First-principles data

Task: estimate the PBEsol result for Cu substituting for Mg in MgCdSnSiO6 (space group R3) (1 in 4).
Answer: total magnetic moment per cell 1 μB and maximum local spin moment 0.611 μB

Task: estimate the HSE06 result for carbon-site nitrogen in orthorhombic SiC (space group Imm2, orthorhombic) (6.25% N-doped, under +2.25% (110) epitaxial strain) (remark: doubtful).
Answer: total magnetic moment per cell 0.250 μB and maximum local spin moment 0.009 μB

Q: What does WC give for chlorine-site tellurium in monoclinic H₄CoO₂Cl₂ (space group C2/m, monoclinic) (12.5% Te-doped)?
A: The total magnetic moment per cell is 11 μB and the maximum local spin moment is 2.469 μB.

Q: What does PBE give for a neutral H vacancy in Sr2FeH6 (space group Fm-3m) (36-atom cell)?
A: The total magnetic moment per cell is 1 μB and the maximum local spin moment is 0.504 μB.

Task: estimate the LDA+U result for oxygen-site nitrogen (site 2 of 3) in orthorhombic CrO₃ (space group Ama2, orthorhombic) (4.17% N-doped).
Answer: total magnetic moment per cell 1 μB and maximum local spin moment 0.778 μB

Task: estimate the PBE result for a neutral arsenic vacancy defect (next to 3 Al and 1 Ga) in trigonal GaAl₂PAs₂ (space group P3m1, trigonal) (24-atom supercell, +1.5% in-plane biaxial strain, (0001)-oriented in the ordered crystal's frame) (remark: doubtful: the moment doesn't fit the electron count, so bands are partly filled on this k-mesh).
Answer: total magnetic moment per cell 0.887 μB and maximum local spin moment 0.063 μB

Q: What does LDA give for a neutral gallium vacancy defect (site 4 of 9) in triclinic YIn₂Ga₉N₁₂ (space group P1, triclinic) (simulation box of 24 atoms)?
A: The total magnetic moment per cell is 3 μB and the maximum local spin moment is 0.747 μB.

Task: estimate the PBEsol result for a neutral bromine vacancy defect in orthorhombic Cs₃BrI₂ (space group Cmmm, orthorhombic) (simulation box of 24 atoms).
Answer: total magnetic moment per cell 0.975 μB and maximum local spin moment 0.005 μB

Task: estimate the PBE result for calcium-site indium in tetragonal SrCa₂F₆ (space group I4/mmm, tetragonal) (10% In-doped).
Answer: total magnetic moment per cell 1 μB and maximum local spin moment 0.288 μB

Q: What does PBE give for phosphorus-site silicon (site 5 of 5) in orthorhombic LiP₅ (space group Pna2₁, orthorhombic) (substitution level 1/20)?
A: The total magnetic moment per cell is 1 μB and the maximum local spin moment is 0.199 μB.

Task: estimate the r2SCAN+rVV10 result for rhodium-site gold in rhombohedral RhCo (space group R-3m, rhombohedral) (substitution level 1/16) (remark: doubtful).
Answer: total magnetic moment per cell 42.28 μB

Q: What does revPBE give for a neutral Zn vacancy (site 6 of 7) in MgZn7O8 (space group P3m1) (48-atom cell) (remark: doubtful: the moment doesn't fit the electron count, so bands are partly filled on this k-mesh)?
A: The total magnetic moment per cell is 1.802 μB and the maximum local spin moment is 0.379 μB.

Task: estimate the PBE result for zinc-site manganese (site 3 of 3) in trigonal ordered Mg₀.₂₅Zn₀.₇₅O (space group P3m1, trigonal) (substitution level 1/12).
Answer: total magnetic moment per cell 4.993 μB and maximum local spin moment 4.818 μB

Task: estimate the PBE0 result for aluminum-site cadmium (site 3 of 4) in orthorhombic ScGaAl₂N₄ (space group Pmm2, orthorhombic) (25% Cd-doped) (remark: doubtful).
Answer: total magnetic moment per cell 0.248 μB and maximum local spin moment 0.089 μB

Q: What does LDA give for a neutral molybdenum vacancy defect (next to 6 Se) in trigonal WMoS₂Se₂ (space group P3m1, trigonal) (simulation box of 36 atoms)?
A: The total magnetic moment per cell is 0.006 μB and the maximum local spin moment is 0.001 μB.

Q: What does PBEsol give for neutral interstitial hydrogen in trigonal NaS (space group P31m, trigonal) (simulation box of 36 atoms) (remark: doubtful)?
A: The total magnetic moment per cell is 0.076 μB and the maximum local spin moment is 0.016 μB.

Task: estimate the PBE+D3(BJ) result for Al substituting for Sn (site 1 of 2) in MgCdSn2O6 (space group R3) (25% Al).
Answer: total magnetic moment per cell 1 μB and maximum local spin moment 0.114 μB

Q: What does PBEsol give for a neutral sulfur vacancy defect in a sheet of HfS₂ (simulation box of 36 atoms) (remark: doubtful)?
A: The total magnetic moment per cell is 0.015 μB.

Q: What does LDA give for a neutral Al interstitial in InAl4P5 (space group Cm) (30-atom cell) (remark: doubtful)?
A: The total magnetic moment per cell is 0.000 μB and the maximum local spin moment is 0.000 μB.

Task: estimate the LDA result for a neutral Mg-on-Si antisite in Mg2SiO4 (space group Fd-3m) (56-atom cell).
Answer: total magnetic moment per cell 2 μB and maximum local spin moment 0.298 μB

Task: estimate the PBEsol result for a neutral chlorine vacancy defect in rhombohedral LiAgCl₂ (space group R-3m, rhombohedral) (simulation box of 28 atoms).
Answer: total magnetic moment per cell 0.925 μB and maximum local spin moment 0.108 μB

Task: estimate the PBE result for carbon-site arsenic (site 4 of 6) in trigonal TiSiC₂ (space group P3m1, trigonal) (substitution level 1/18) (remark: doubtful: the moment doesn't fit the electron count, so bands are partly filled on this k-mesh).
Answer: total magnetic moment per cell 0.871 μB and maximum local spin moment 0.135 μB

Task: estimate the PBEsol result for Mn substituting for Cu (site 2 of 2) in Cu2CdSiSe4 (space group I-4) (12.5% Mn).
Answer: total magnetic moment per cell 4.091 μB and maximum local spin moment 3.736 μB

Q: What does PBE give for indium-site zirconium in rhombohedral ordered Sc₀.₅In₀.₅N (space group R-3m, rhombohedral) (+1.6% biaxial strain in the (0001) plane (cubic {111}), 1 in 7 substituted) (remark: doubtful)?
A: The total magnetic moment per cell is 0.281 μB and the maximum local spin moment is 0.054 μB.

Task: estimate the LDA result for neutral molybdenum on the tellurium site in trigonal ordered MoS₁.₅Te₀.₅ (space group P3m1, trigonal) (simulation box of 24 atoms).
Answer: total magnetic moment per cell 1.959 μB and maximum local spin moment 1.236 μB

Task: estimate the HSE06 result for neutral silicon on the osmium site in FeSi-type OsSi (space group P2₁3, cubic) (simulation box of 32 atoms) (remark: doubtful).
Answer: total magnetic moment per cell 0.488 μB and maximum local spin moment 0.154 μB

Task: estimate the PBE+D3(BJ) result for a neutral tungsten vacancy defect (next to 3 S and 3 Se) in hexagonal WSeS (space group P-6m2, hexagonal) (simulation box of 36 atoms) (remark: doubtful).
Answer: total magnetic moment per cell 0.238 μB and maximum local spin moment 0.047 μB

Q: What does r2SCAN give for a neutral iodine vacancy defect (4-fold site) in orthorhombic CsCu₂I₃ (space group Cmcm, orthorhombic) (simulation box of 24 atoms)?
A: The total magnetic moment per cell is 1 μB and the maximum local spin moment is 0.064 μB.

Q: What does r2SCAN+D3(BJ) give for a neutral aluminum vacancy defect in wurtzite AlN (+1% biaxial strain in the (0001) plane, 36-atom supercell)?
A: The total magnetic moment per cell is 3 μB and the maximum local spin moment is 0.475 μB.

Task: estimate the WC result for a neutral As vacancy in zinc-blende GaAs (space group F-43m) (32-atom cell) (remark: doubtful).
Answer: total magnetic moment per cell 0.000 μB and maximum local spin moment 0.000 μB

Task: estimate the PBE result for a neutral cadmium vacancy defect in trigonal MgCdZnTe₃ (space group P3m1, trigonal) (simulation box of 24 atoms) (remark: doubtful: the moment doesn't fit the electron count, so bands are partly filled on this k-mesh).
Answer: total magnetic moment per cell 0.776 μB and maximum local spin moment 0.090 μB

Task: estimate the revPBE+D3 result for neutral interstitial hydrogen in cubic ordered Al₀.₇₅In₀.₂₅Sb (space group P-43m, cubic) (simulation box of 32 atoms) (remark: doubtful).
Answer: total magnetic moment per cell 0.196 μB and maximum local spin moment 0.041 μB